First-principles data

cubic BaAu (Fm-3m) / r2SCAN / net magnetic moment 0.00 μB/atom
SrTi2Sb2O (P4/mmm) / r2SCAN / net magnetic moment 0.00 μB/atom
triclinic K2Si5S11 (P1) / r2SCAN+rVV10 / net magnetic moment 0.00 μB/atom
Ba3RhPt2As3 (P-62m) / r2SCAN / net magnetic moment 0.00 μB/atom
CuPt3O6 (Cmmm) / r2SCAN+rVV10 / net magnetic moment 0.09 μB/atom
double perovskite Sr2NiOsO6 (I4/m) / r2SCAN / net magnetic moment 0.40 μB/atom
orthorhombic MnCrCl4 (Fdd2) / r2SCAN / net magnetic moment 0.17 μB/atom
LaF3 (Pmmn) / r2SCAN / net magnetic moment 0.00 μB/atom